Calculated properties

[rev-vdW-DF2] adsorbed SiH3 on Ru(0001) with preadsorbed Si at 11.8 atoms/nm², supercell area of 1.02 nm² (remark: the surface itself rearranges; the layer rearranges into a lower form than its reference): Bader charge on the adsorbate (net) = 0.15 e, work function change upon adsorption, ΔΦ = -0.17 eV, ω_max of the adsorbate (harmonic) = 2159 cm-1
[r2SCAN+rVV10] BuOH adsorbed on amorphous SiO2 with 4.1 F per nm², molecularly adsorbed at 0.69 per nm² (remark: one small patch, and a learned potential made the glass; the surface is metastable, as it has a lower form): Bader charge on the adsorbate (net, positive for electron loss) = 0.02 e, ΔE_vac on adsorption = -0.21 eV
[rev-vdW-DF2] C2 adsorbed on Mo(110) precovered with 10.7 O per nm², 1.12 nm² cell (remark: the layer rearranges into a higher form than its reference, and a lower one may exist; the layer has a lower arrangement that the search missed): Bader charge on the adsorbate (net) = -1.24 e, work function change upon adsorption, ΔΦ = 0.06 eV, ω_max of the adsorbate (harmonic) = 1446 cm-1
[r2SCAN+rVV10] C2H2 adsorbed on hydroxylated α-Al2O3(0001), with 15.3 bridging OH per nm², coverage 0.73 per nm², intact (remark: some Bader basins are ill defined): Bader charge on the adsorbate (net, positive for electron loss) = 0.00 e
[r2SCAN+rVV10] PhSH adsorbed on hydroxylated monoclinic HfO2(-111), with 2.3 terminal OH and 2.3 bridging OH per nm², coverage 0.76 per nm², intact: Bader charge on the adsorbate (net, positive for electron loss) = 0.04 e, ΔE_vac on adsorption = -0.20 eV
[r2SCAN+rVV10] SiH3(NiPr2) on the bare iridium (111) surface, molecularly adsorbed at 0.98 per nm² (remark: at best metastable, as a reacted form is lower in r2SCAN+rVV10): Bader charge on the adsorbate (net, positive for electron loss) = 0.05 e, adsorption-induced work function change = -0.50 eV
[r2SCAN+rVV10] ZnMe2 adsorbed on bare C54-TiSi2(001), molecularly adsorbed at 0.64 per nm² (remark: the thin slab distorts; the surface is metastable, as it has a lower form): Bader charge on the adsorbate (net, positive for electron loss) = -0.46 e, adsorption-induced work function change = -0.07 eV
[r2SCAN+rVV10] AlHMe2 adsorbed on hydroxylated anatase TiO2(001), with 4.7 terminal OH per nm², coverage 0.78 per nm², intact (remark: the real surface's reconstruction is left out; at best metastable, as a reacted form is lower in r2SCAN+rVV10): Bader charge on the adsorbate (net, positive for electron loss) = 0.22 e, ΔE_vac on adsorption = -0.16 eV
[rev-vdW-DF2] HCO(ads) on CH2CHCH2-precovered Rh(111) with a CH2CHCH2 areal density of 3.0 × 10^14 cm⁻², supercell area of 1.01 nm²: Bader charge on the adsorbate (net) = -0.47 e, work function change upon adsorption, ΔΦ = 0.13 eV, ω_max of the adsorbate (harmonic) = 2829 cm-1
[rev-vdW-DF2] SiH2N(C(CH3)(NCH3))(CH3)* on NiSi(111) (Ni/Si termination): Bader charge on the adsorbate (net) = -1.37 e, adsorption-induced work function change at a coverage of one adsorbate per 1.16 nm² = -0.86 eV, ω_max of the adsorbate (harmonic) = 3031 cm-1
[r2SCAN+rVV10] pyridine adsorbed on bare TiN(111), ending in Ti, coverage 1.08 per nm², intact (remark: may include a change of the slab's magnetic state; the slab's magnetism is unchecked; the slab's magnetism is probably much exaggerated): Bader charge on the adsorbate (net, positive for electron loss) = -3.00 e, adsorption-induced work function change = -0.80 eV, absolute Hirshfeld spin moment of the adsorbate = 0.00 μB
[rev-vdW-DF2] SiHCl2(ads) on the mixed Mo–Si termination of tetragonal MoSi2(110): Bader charge on the adsorbate (net) = -0.60 e, adsorption-induced work function change at a coverage of one adsorbate per 1.25 nm² = 0.27 eV, ω_max of the adsorbate (harmonic) = 2077 cm-1